Calculated properties

r²SCAN gives FeNi$_{2}$ in No. 12 an electronic DOS at the Fermi energy of 0.63 per eV per atom.
r2SCAN+U gives VO$_{2}$ in No. 12 an average Bader volume of V of 7.0 Å³ and an average Bader volume of O of 13.5 Å³.
r²SCAN predicts that Zr4InSnC2 in P-6m2 has a ΔE$_{f}$ of -0.86 eV atom⁻¹.
r2SCAN+rVV10 gives triclinic C6H4AgN5 in P-1 a ΔE$_{f}$ of 0.16 eV atom⁻¹.